{"formula": "one Al atom on free-standing graphene with a trivacancy", "case": "where it lands", "xc": "r²SCAN+rVV10", "remark": "this method missed its lab check", "perpendicular distance from the mid-plane of the sheet [Å]": 0.20}
{"formula": "rutile-structured TiO₂ with 2 yttrium substituted for titanium and 1 missing oxygen atom per 8 formula units", "case": "Imm2 configuration, lowest in energy of those found, (110) film with biaxial strain η = +2%", "xc": "LDA", "remark": "not checked against measurements; for one orientation of the dopants", "total-energy difference (strained minus stress-free cell) [meV per formula unit]": 38.3, "average in-plane stress σ_avg (> 0 for tension) [GPa]": 8.8}
{"formula": "amorphous Al2O3 with 7.2 F per nm²", "case": "Cl atom (bonded to Ti, and to Al of the surface; Cl-Ti 2.66 Å, Cl-surface Al 2.30 Å) of intact adsorbed TiCl4, coverage 0.90 per nm²", "xc": "PBEsol ΔSCF on r²SCAN+rVV10 geometries", "remark": "its lab check passed, but had no case like this; one small patch, and a learned potential made the glass; the surface is metastable, as it has a lower form; partly dissociated, with a bond stretched by over 18%; a bond of the surface opens", "Cl 2p3/2 core-level binding energy (CLBE, from the surface's pre-adsorption vacuum level, aligned to one measured peak) [eV]": 205.99}
{"formula": "vacant O site with 2 neighboring Hf exchanged for 2 Al near the boundary between an amorphous HfO₂ film and the underlying amorphous In₂O₃", "case": "0.0 Å deep in a-HfO₂, measured from interface 1", "xc": "HSE06", "remark": "one site in one model; the defect moves or rebonds away from this site; a nearby site is lower; a lower state of another sort isn't counted; this method missed its lab check", "Fermi level above the amorphous In₂O₃ VBM at which charge states +2 and 0 have equal formation energy [eV]": 1.73}
{"formula": "Pd grown pseudomorphically on Rh(111)", "xc": "r²SCAN+rVV10", "remark": "this method missed its lab check on wetting; the slab's magnetism may be an artefact; this method wrongly makes the bulk metal magnetic", "formation energy per atom of monolayer 1 relative to the unstrained bulk metal (negative = wetting) [eV]": -0.24, "differential formation energy per atom of monolayer 2 (reference: unstrained bulk metal) [eV]": 0.02, "differential formation energy per atom of monolayer 3 (reference: unstrained bulk metal) [eV]": 0.04, "surface energy change Δγ at 1 ML, with the film metal referenced to its bulk [J m⁻²]": -0.62}
{"formula": "amorphous InGaZnO4 with 6.9 OH per nm²", "case": "reaction O-H* + In(acac)3 → O-In(acac)2* + Hacac (first ligand exchange), 1.16 nm² cell", "xc": "RPBE//r²SCAN+rVV10", "remark": "not checked against measurements; one patch of a glass that a learned potential made", "adsorption energy before reaction (negative if bound) [eV]": 1.14, "overall reaction energy, from separated reactants to separated products [eV]": 0.58, "product-complex energy relative to the separated reactants (products adsorbed, not yet desorbed) [eV]": 2.11, "energy of desorption of the gaseous product [eV]": -1.53}
{"formula": "amorphous HfO₂ with 6.7 OH/nm²", "case": "reaction O-H* + Hf(NMe2)4 → O-Hf(NMe2)3* + HNMe2 (Hf(NMe2)4 = tetrakis(dimethylamido)hafnium) at a full inhibitor layer of butanethiol (bound by BuSH + OH* → C4H9S* + H2O; 3.3 per nm²), less one molecule per cell,, A = 1.19 nm² per cell", "xc": "optB88-vdW//r²SCAN+rVV10", "remark": "not checked against measurements; one patch of a glass that a learned potential made; the separated products may be too high", "energy of the separated products relative to the separated reactants [eV]": -1.68}
{"formula": "gas-phase dissociative ionization e⁻ + AsH(tBu) → As(tBu) + H⁺ + 2 e⁻", "xc": "ωB97M-V//ωB97X-D3(BJ)", "remark": "not checked against measurements", "reaction threshold energy from thermochemistry at 0 K [eV]": 16.38}
{"formula": "gas-phase reaction Ge(tBu)4 → GeH(tBu)3 + Me2C=CH2", "xc": "ωB97M(2)//PBE0-D3(BJ)", "remark": "not checked against measurements", "ΔH_298K for the reaction [kJ/mol]": 60.1}
{"formula": "the aqueous cleavage of the Sn-O bond of Sn(OH)3-OZn(OH)(H2O)2 (a cluster model of an oxide of In, Ga, Zn or Sn, such as IGZO or ITO) by H2O2 (keeping its O-O bond)", "case": "3 further explicit waters, etchant at 1 mol/L, a path on which the metal first binds the new group", "xc": "ωB97M-V/SMD//B3LYP-D4", "remark": "this method missed its lab check; another path, with a much lower barrier, may be taken instead; the metal has fewer neighbors than in many solids, so may react far more easily than its film; the metal may hold too few waters; ωB97M-V's barriers on metals are below measured ones; forms with a further bridge, which can be much lower, were left out", "ΔG‡ component at 25 °C from the electronic energy in vacuum [kJ/mol]": 22.2, "continuum solvation contribution to ΔG‡ at 25 °C [kJ/mol]": 47.9, "zero-point correction to the Gibbs free energy barrier at 25 °C [kJ/mol]": -9.6, "thermal enthalpy contribution to ΔG‡ at 25 °C [kJ/mol]": -2.3, "entropic component of the activation free energy (−TΔS, 25 °C) [kJ/mol]": 3.5}
{"formula": "loss of one Cl atom from adsorbed IrCl(CO)₂ to the Ir(111) surface, leaving Ir(CO)₂* and Cl*", "xc": "rev-vdW-DF2", "remark": "this method puts whole depositions too far uphill", "reaction energy for separately adsorbed reactants and products [eV]": 0.13}
{"formula": "Si dangling bond (backed by two O and one Si) with added Cl near the interface of SiO2 on Si(110)", "case": "1.4 Å deep in a-SiO₂, measured from interface 1", "xc": "HSE06", "remark": "one site in one model", "spin-only total magnetic moment of the supercell, charge state 0 [μB]": 0.00, "Cl–Si bond length, the shortest bond of the Cl atom, in charge state 0 [Å]": 2.032, "IAO charge of the Cl atom, charge state 0 [e]": -0.28}
{"formula": "m-ZrO₂", "case": "H in an interstitial position, charge 0, spin 1/2, about C1 symmetry, nucleus: Zr with 7 O at 2.08 to 2.26 Å, 3.24 Å from the atom with the most spin", "xc": "r²SCAN on HSE06 geometries", "remark": "this charge is never the stable one", "site spin magnetisation (Voronoi-cell integration) [electrons]": 0.145}
{"formula": "wurtzite Al0.67Sc0.33N with Ga on 8.33% of the cation sites", "case": "(0001) film at 0% biaxial strain, one quasi-random Al28Sc16Ga4N48 cell, uniform polarization reversal through the layered hexagonal structure", "xc": "PBEsol", "remark": "the same calculation in r2SCAN+rVV10 missed its lab check; real films switch at far lower fields", "theoretical intrinsic coercivity from the steepest slope of the polarization-reversal path, forward [MV/cm]": 19.7, "backward intrinsic coercive field (maximum-slope estimate from the switching path) [MV/cm]": 19.8}
{"formula": "Cu", "sg": "Fm3̄m", "case": "Cr on Cu's site at the top of the slip by 1/2[1-10] on (110)", "xc": "r2SCAN", "remark": "not checked against measurements", "ΔE_seg (site adjacent to the fault plane, nearest position, negative = segregation favored) [eV]": 0.039, "segregation energy at the lowest-energy site near the fault (negative = bound) [eV]": -0.048}
{"formula": "α-cristobalite SiO2(101) with 4.9 single silanols per nm²", "case": "band of the antisymmetric Mo-Cl stretch of Cl bonded to Mo (one mode per cell) at the reacting site after the step O-MoCl4* + NH3 → O-MoCl3(NH2)* + HCl (earlier: MoCl5 binds at O-H and loses Cl as HCl), 1.6 nm² cell", "xc": "r²SCAN+rVV10", "remark": "the product may have lower forms", "mean length of the bonds involved in the stretch [Å]": 2.279, "longitudinal Cartesian force constant between the bonded atoms [eV/Å²]": 12.7}